DFT results

crystal & space group & system & method & remark & result & measured \\
\hline
AgZnGaS3 & C2221 & - & r²SCAN & - & ion-clamped dielectric constant (r²SCAN) 6.00 & - \\
MoO$_{4}$Sn & Cmmm & - & r²SCAN & the magnetic order is undecided & total magnetic moment per atom 0.3 μ_B/atom & - \\
GaInS$_{3}$ & P6$_{1}$ & - & r2SCAN+rVV10 & - & shear modulus G 20 GPa; E 50 GPa & - \\
LiMg2InTe4 & I-42m & - & HSE & - & calculated smallest valence-to-conduction band separation at the same k-point 2.65 eV; calculated band gap with SOC 2.37 eV; volumetric mass density 4.20 g/cm^3; energy above the convex hull of competing phases 3 meV/atom & - \\
CN$_{6}$Si$_{4}$Y$_{2}$ & P2$_{1}$/c & - & r²SCAN & - & volumetric mass density 4.23 g/cm^3; energy above the convex hull of competing phases -35 meV/atom; atomization energy per atom 6.28 eV atom⁻¹ & density = 4.23 g/cm³ (X-ray density) \\
BiCaRh & Pnma & - & GGA-PBEsol & - & E$_{f}$ -0.6 eV atom⁻¹ & - \\
AlIr$_{2}$ & Pnma & - & r²SCAN & - & E$_{f}$ -0.6 eV atom⁻¹ & - \\
La$_{3}$O$_{12}$Sb$_{5}$ & I$\bar{4}$3m & lead-for-antimony substitution & the study of a defect (r2SCAN, against HSE06's band edges) & - & defect formation energy (DFE) with E$_{F}$ at the center of the band gap, under defect-favoring growth conditions 0.09 eV; defect formation energy at mid-gap on the lowest-energy site under the most favorable growth conditions 0.06 eV & - \\